Crystal; Space group; Case; Method; Remark; Result
bond scission of adsorbed CCHCHC(CH)CHC that gives CCHCHC(C)CHC* and H* on rhodium (111); -; -; harmonic transition-state theory on r2SCAN+rVV10//rev-vdW-DF2; "the same calculation in rev-vdW-DF2 missed its lab check on barriers; the slab's lower magnetic state isn't used"; "log10 of the forward rate constant in s⁻¹ (200 °C) 10.0; log10 of the forward rate constant in s⁻¹ (300 °C) 10.7; log10 of the forward rate constant in s⁻¹ (400 °C) 11.1; log10 of the backward rate constant in s⁻¹ (300 °C, per site at unit coverages) 7.8"
the intrinsic stacking fault on (111) in a random zinc-blende Zn0.667Mg0.333Se alloy; -; without segregation; r2SCAN; -; expansion normal to the fault 0.007 Å
wurtzite aluminum nitride; -; carbon in an interstitial position, net spin 1 μB at charge +1 and 2 μB at charge 0; HSE06; "the spin is unsure; such values missed their lab check"; "emission width at 0 K (electron capture at charge +1) 0.56 eV; emission width at 0 K (hole capture at charge 0) 0.65 eV"
unsupported w-GaN(0001) film (P6_3mc, 4 cation layers); -; 2×2 cell, with 3 × (OH⁻ added on the positive face and H⁺ added on the negative face) per 35 Å² cell; r2SCAN+rVV10; not checked against measurements; "surface stress along the cell's 6.37 Å edge (positive if tensile) 1.88 N/m; surface stress perpendicular to the cell's 6.37 Å edge (positive if tensile) 1.32 N/m; magnitude of the shear surface stress along the cell's 6.37 Å edge 0.01 N/m"
gas-phase reaction Ru(CO)4(NH3) → Ru(CO)3(NH3) + CO; -; -; ωB97M(2)//PBE0-D3(BJ); this method missed its lab check; bond dissociation enthalpy at 298 K 114.6 kJ/mol
Bi₂Pd₂Sr; P2₁/m; r2SCAN structure, axes b < a < c; LAK; without dispersion, so weakly bound layers or chains may lie too far apart; product ρλ of resistivity and mean free path (constant mean free path, from the conductivity's mean over directions) 19.6 ×10⁻¹⁶ Ω m²
amorphous InGaZnO_x (In/Ga/Zn molar ratio 1/1/4); -; "Zn atom (bonded to 4 O; 3.66 Å from the defect) at an O vacancy holding one H (charge +1; as H on metal; the missing O was bonded to 1 Ga and 2 Zn; nearest metals Zn at 1.9 Å, Ga at 1.9 Å, Zn at 2.3 Å, Zn at 3.5 Å and In at 3.6 Å)"; r2SCAN; "such values missed their lab check; a learned potential made the glass"; "quadrupole coupling C_Q of ⁶⁷Zn -12.5 MHz; field-gradient asymmetry η 0.12"
non-crystalline TiO₂ with 4.1 surface OH groups per square nanometer; -; tricarbonyl(trimethylenemethane)ruthenium adsorbed, 1.46 nm² cell, gas at 10 Pa; transition-state theory on ωB97M-V//r2SCAN+rVV10; "not checked against measurements; one patch of a glass that a learned potential made"; log10 of the equilibrium fractional coverage by the intact molecule, ignoring reactions (250 °C) -5.7
monoclinic ZrO2; P21/c; Tc on Zr's site, in its lowest form at each charge; r2SCAN; "the supercell may bias an open shell's anisotropy; not checked against measurements"; "lowest principal value of the elastic dipole (positive if it expands the crystal) (charge -1, Fermi level at the valence band top) -5.9 eV; middle principal value of the elastic dipole (positive if it expands the crystal) (charge -1, Fermi level at the valence band top) 0.6 eV; highest principal value of the elastic dipole (positive if it expands the crystal) (charge -1, Fermi level at the valence band top) 4.6 eV"
InGaZnO₄ in the amorphous phase; -; "O atom (bonded to 2 Ga and 2 Zn; 3.11 Å from the defect) at an O vacancy holding two H (charge +2; as one H on metal and a hydroxyl; the missing O was bonded to 2 In, 1 Ga and 1 Zn; nearest metals Ga at 2.0 Å, In at 2.2 Å, Zn at 2.5 Å, In at 2.5 Å and Zn at 3.2 Å)"; r2SCAN; "such values missed their lab check; a learned potential made the glass"; "quadrupole coupling C_Q of ¹⁷O -2.26 MHz; field-gradient asymmetry η 0.80"
c-indium oxide; -; aluminum on the indium site adjacent to carbon on the oxygen site, charge +2, C1 symmetry, local vibrational mode: the 2nd highest of 7, an asymmetric O-C-O stretch; r2SCAN; "its lab check passed, but had no case like this; the structure may be metastable in r2SCAN"; isotope shift of the harmonic wavenumber (¹³C in place of ¹²C at the defect's C) -36.2 cm-1
non-crystalline Al₂O₃ with 7.2 surface OH groups per square nanometer; -; "Mo(CO)6 adsorbed on a full inhibitor layer of butanoic acid (bound by nPrCOOH + OH* → C4H7O2* + H2O; 4.5 per nm²), 1.11 nm² cell, gas at 10 Pa"; transition-state theory on optB88-vdW//r2SCAN+rVV10; "not checked against measurements; one patch of a glass that a learned potential made; the slab has a lower form; with estimated vibrations"; log10 of the equilibrium fractional coverage by the intact molecule, ignoring reactions (250 °C) -7.2